Mo at the grain boundary of a Σ5 (001) twist bicrystal of fcc Ir (with 1.35 solute atoms per square nanometre) was studied in RPBE (remark: the same calculation in r2SCAN missed its lab check), where its E_seg at the most stable site (reference: most stable site in bulk Ir, negative = bound) equals -0.18 eV.
Ti diffusion along the coincidence interface of Ir(111) with Si-terminated 3C-SiC(111) (coincidence-site match of 4:3 surface cells, θ = 30°, SiC strain 1.9%, 1.9%) was studied in DFT-PBEsol (remark: the same calculation in r2SCAN missed its lab check; an idealized interface), where its segregation energy from the Ir lattice interior, most stable bulk site as reference (negative = stable segregation) equals -0.24 eV.